Computed values

When the C interstitial in Si (charge +1, spin 1/2, about C2v symmetry, nucleus: Si with 4 Si at 2.34 to 2.36 Å, 3.29 Å from the atom with the most spin, mean of 4 alike) is calculated with DD-PBE0 on HSE06 geometries (remark: the isotropic part lacks core polarization), the isotropic ²⁹Si hyperfine coupling a is -22.5 MHz and the axial ²⁹Si hyperfine coupling b (A∥ = a + 2b) is -5.00 MHz.
When B on C's site next to interstitial O in 4H-SiC (P63mc) (4H polytype, charge 0, spin 1/2, on the hexagonal site of C, about Cs symmetry, nucleus: Si with 4 C at 1.88 to 1.89 Å, 4.66 Å from the atom with the most spin) is calculated with r²SCAN on HSE06 geometries (remark: this charge is never the stable one; the isotropic part lacks core polarization), the isotropic ²⁹Si hyperfine coupling a is -37.6 MHz and the axial ²⁹Si hyperfine coupling b (A∥ = a + 2b) is -4.96 MHz.
When Si-site Cr in beta-Si₃N₄ (No. 176) (charge 0, spin 1, about Cs symmetry, nucleus: Si with 4 N at 1.71 to 1.74 Å, 2.94 Å from the atom with the most spin, mean of 4 alike) is calculated with r²SCAN on HSE06 geometries (remark: the isotropic part lacks core polarization), the isotropic ²⁹Si hyperfine coupling a is -9.75 MHz and the axial ²⁹Si hyperfine coupling b (A∥ = a + 2b) is -0.89 MHz.